Computed values

With HISS, we obtain for a near-interface Si dangling bond with three Si back-bonds at HfSiO₄/Si(001) (0.5 Å into the Si from interface 2, the lower (001) face of Si against HfSiO4, total charge 0, reaction: Si• + H2 → Si-H + H) (remark: one path at one site in one model; an end point may not be fully relaxed; the same calculation in HSE06 missed its lab check) a reaction energy from separated reactants to separated products of 1.01 eV.